Simulation summary

crystal  symmetry  system  method  remark  result
clean Cu(111) surface  -  reaction Hf(NMe2)4 → Hf(NMe2)3* + NMe2* (Hf(NMe2)4 = tetrakis(dimethylamido)hafnium) at a full inhibitor layer of HCOOH (bound by HCOOH → CHO2* + ½ H2; 6.7 per nm²), 1.48 nm² cell, gas at 10 Pa  transition-state theory on rev-vdW-DF2//r2SCAN+rVV10  not checked against measurements; a lower path may exist; the inhibitors move aside, over an unknown barrier; the product can fall back, so it assumes a further step that takes 1 s; with estimated vibrations  lg(r_net / s⁻¹) per site, competing pathways excluded, T = 150 °C -7.4; lg(r_net / s⁻¹) per site, competing pathways excluded, T = 250 °C -9.5; lg(r_net / s⁻¹) per site, competing pathways excluded, T = 350 °C -10.9
reaction TaCl* + H* → Ta* + HCl* on N-terminated ε-TaN(10-11)  -  -  harmonic transition-state theory on r2SCAN+rVV10//rev-vdW-DF2  the same calculation in rev-vdW-DF2 missed its lab check on barriers; freeing the products takes more than this barrier; only an estimate, as no saddle converged; a reactant or product has no intact minimum  log10 k_fwd (s⁻¹ per site, unit coverages) at 200 °C -27.1; log10 k_fwd (s⁻¹ per site, unit coverages) at 300 °C -19.8; log10 k_fwd (s⁻¹ per site, unit coverages) at 400 °C -14.7
Ti(OiPr)4 adsorbed on TiN(111), with a full layer of O in the places of the next N  -  coverage 0.68 per nm², intact  r2SCAN+rVV10  an idealized termination; a bond of the surface opens  net charge of the adsorbed species by Bader partitioning 0.16 e; adsorption-induced work function change -2.43 eV
Si–Cl bond-breaking reaction between the F⁻ anion and Si(OH)3-Cl with water as solvent  -  3 further explicit waters, etchant at 1 mol/L, associative path  ωB97M-V/SMD//B3LYP-D4  this method missed its lab check  contribution of the gas-phase electronic energy to Δ‡G at T = 25 °C -135.7 kJ/mol; continuum solvation component of the Gibbs free energy barrier at 25 °C 84.0 kJ/mol; ΔZPVE term in ΔG‡ (25 °C) 15.6 kJ/mol; thermal enthalpy term in the activation free energy at 25 °C -5.3 kJ/mol; entropy term (-TΔS) of the free energy barrier at 25 °C 65.5 kJ/mol
gas-phase reaction MoCl5 + SiF(OH)(OSiH3)2 → Mo(OSiF(OSiH3)2)Cl4 + HCl  -  second reactant: a molecular model of a silanol beside a fluoride; surface modeled: silica  transition-state theory with Eckart tunneling on PW6B95-D3(BJ)//ωB97X-D3(BJ)  not checked against measurements  log10(k∞/cm³ molecule⁻¹ s⁻¹) at 100 °C -17.7; log10(k∞/cm³ molecule⁻¹ s⁻¹) at 200 °C -17.6; log10(k∞/cm³ molecule⁻¹ s⁻¹) at 300 °C -17.5; log10(k∞/cm³ molecule⁻¹ s⁻¹) at 400 °C -17.4
reaction CoCl2(g) → Co(s) + Cl2(g)  -  -  RPBE//rev-vdW-DF2  this method missed its lab check, putting depositions too far uphill  reaction energy without zero-point or thermal corrections 0.88 eV; Gibbs free energy of reaction at 200 °C and 1 bar partial pressure of each gas 1.10 eV; Gibbs free energy of reaction at 300 °C and 1 bar partial pressure of each gas 1.14 eV; Gibbs free energy of reaction at 400 °C and 1 bar partial pressure of each gas 1.19 eV
gas-phase dissociative electron attachment e⁻ + Hacac → CH3CCHC(O)CH3⁻ + OH  -  parent molecule: acetylacetone (enol)  r2SCAN-D4//ωB97X-D3(BJ)  not checked against measurements  0 K thermochemical limit for the reaction 3.75 eV
the gas-phase dissociation ZnMeCl⁻ → ZnCl + CH3⁻  -  -  ωB97M-V//ωB97X-D3(BJ)  not checked against measurements  0 K dissociation energy 3.32 eV
clean C54-TiSi2(001)  -  surface Ti atom (bonded to 7 Si, and to C of the adsorbate; level with the adsorbate-free surface's top heavy atom) beside intact adsorbed SiMe3(NHSiMe3), coverage 0.64 per nm²  r2SCAN+rVV10  the thin slab distorts; the surface is metastable, as it has a lower form; a bond of the surface opens  minimum Ti–Si bond length 2.55 Å; longest Ti–Si bond 2.86 Å; titanium–carbon bond distance to the adsorbate 2.55 Å
near-interfacial V_O defect with one N atom added, a-SiO2 on a-InGaZnO4  -  0.7 Å into the amorphous InGaZnO4 from interface 2  DFT-HSE06  one site in one model; this method missed its lab check  Fermi contact coupling of 14N at the atom carrying the most spin, charge state 0 28.9 MHz
gaseous As(OH)3  -  name: trihydroxyarsine  binary-encounter-Bethe (BEB) theory on Hartree-Fock orbitals with an ωB97M-V threshold  not checked against measurements  electron-impact ionisation rate coefficient for Maxwellian electrons at kT = 2 eV 9.5e-17 m³/s; electron-impact ionisation rate coefficient for Maxwellian electrons at kT = 3 eV 9.4e-16 m³/s; electron-impact ionisation rate coefficient for Maxwellian electrons at kT = 5 eV 7.4e-15 m³/s; electron-impact ionisation rate coefficient for Maxwellian electrons at kT = 10 eV 4.5e-14 m³/s
triclinic ordered Hf0.5Zr0.5O2  #2  interstitial phosphorus atom (P_i), an ordered alloy  r2SCAN with HSE06 band edges  a lower state may be missing  upper limit of the stable charge-state range 5 e; lowest stable net charge -3 e